Calculated properties

low-density a-InGaZnO<sub>4</sub> model with ρ = 5.24 g·cm⁻³, O atom (bonded to 2 Ga and 1 Zn; 2.50 Å from the defect) at interstitial H (charge +1; as a hydroxyl; nearest metals In at 2.6 Å, Zn at 2.7 Å, Zn at 2.7 Å, Zn at 2.7 Å and Ga at 3.3 Å) by HSE06 on r2SCAN geometries (remark: such values missed their lab check; a learned potential made the glass) => quadrupole coupling C_Q of ¹⁷O 4.78 MHz
a-InGaZnO (In:Ga:Zn = 2:1:1), O atom (bonded to 4 In; 2.73 Å from the defect) at an O vacancy holding one H (charge -1; as H on metal; the missing O was bonded to 3 In and 1 Zn; nearest metals Zn at 1.8 Å, In at 2.2 Å, In at 2.7 Å, In at 2.8 Å and In at 3.4 Å) by r2SCAN meta-GGA (remark: such values missed their lab check; a learned potential made the glass; it may ionize in a larger cell; metals trap two of the electrons, and in HSE06 such forms are almost never as stable as charge +1) => quadrupole coupling C_Q of ¹⁷O 4.42 MHz, field-gradient asymmetry η 0.24
a-InGaZnO (In:Ga:Zn = 4:2:3), O atom (bonded to 2 In and 2 Zn; 2.53 Å from the defect) at interstitial H (charge -1; as H on metal; nearest metals In at 1.8 Å, In at 2.1 Å, Zn at 2.5 Å, Ga at 2.5 Å and Zn at 3.2 Å) by r2SCAN meta-GGA (remark: such values missed their lab check; a learned potential made the glass; usually not the lowest form at this charge) => quadrupole coupling C_Q of ¹⁷O 2.72 MHz, field-gradient asymmetry η 0.61
Ga-Zn-O in the amorphous phase (Ga:Zn at. ratio 1:1), O atom (bonded to 1 Ga and 2 Zn; 3.28 Å from the defect) at an O vacancy (charge +2; the missing O was bonded to 1 Ga and 3 Zn; nearest metals Ga at 2.5 Å, Zn at 2.6 Å, Zn at 2.7 Å, Zn at 2.8 Å and Ga at 3.6 Å) by r2SCAN meta-GGA (remark: such values missed their lab check; a learned potential made the glass; includes a lasting rearrangement of the glass) => quadrupole coupling C_Q of ¹⁷O 5.50 MHz, field-gradient asymmetry η 0.80
amorphous In-Ga-Zn oxide (In:Ga:Zn = 5:1:3), O atom (bonded to 2 In and 1 Ga at 1.82 to 2.18 Å), defect-free, quenched sample 3 by r2SCAN meta-GGA (remark: such values missed their lab check; a learned potential made the glass) => quadrupole coupling C_Q of ¹⁷O 5.48 MHz, field-gradient asymmetry η 0.37
a-InGaZnO (In:Ga:Zn = 1:2:1), O atom (bonded to 2 In and 2 Ga; 3.22 Å from the defect) at interstitial H (charge -1; as a hydroxyl; nearest metals Ga at 2.4 Å, In at 2.5 Å, Ga at 2.8 Å, Ga at 2.9 Å and In at 3.0 Å) by r2SCAN meta-GGA (remark: such values missed their lab check; a learned potential made the glass; it may ionize in a larger cell; metals trap two of the electrons, and in HSE06 such forms are almost never as stable as charge +1; includes a lasting rearrangement of the glass) => quadrupole coupling C_Q of ¹⁷O -2.29 MHz, field-gradient asymmetry η 0.66